{"compound": "monoclinic Cu3O2(SO4)", "space_group": "P21", "method": "r2SCAN+U", "average atomic basin volume of copper from Bader analysis [Å³]": 10.5, "average atomic basin volume of sulfur from Bader analysis [Å³]": 3.4, "average atomic basin volume of oxygen from Bader analysis [Å³]": 12.7}